First-principles data

r2SCAN meta-GGA gives the (101) surface of CaPbAl4O8 (Imm2) a γ_surf of 1.50 J/m2.

r2SCAN meta-GGA gives the cubic In₂Ge₂O₇ (331) surface (Fd3̄m) (remark: may be polar) a γ_surf of 1.52 J/m2.

r2SCAN+U predicts that the rhombohedral NiSn(BO₃)₂ (0001) surface (R3̄) has a γ_surf of 1.16 J/m2.

r2SCAN+rVV10 gives a (100)-oriented surface of monoclinic La₃Pt₄Al₇ intermetallic (C2/m) a γ_surf of 1.40 J/m2.

r2SCAN+rVV10 predicts that the tetragonal Ga₄SbP₃ (102) surface (I4̄2m) has a γ_surf of 0.89 J/m2.

r2SCAN meta-GGA predicts that the (21-31) surface of TiNb2O6 (P321) has a γ_surf of 1.12 J/m2.

r2SCAN meta-GGA predicts that the orthorhombic strontium calcium hafnium oxide Sr₂₃CaHf₄O₃₂ (110) surface (Cmmm) has a γ_surf of 0.66 J/m2.

r2SCAN meta-GGA predicts that a (111)-oriented surface of cubic Y₃Tl intermetallic (Pm3̄m) has a γ_surf of 0.97 J/m2.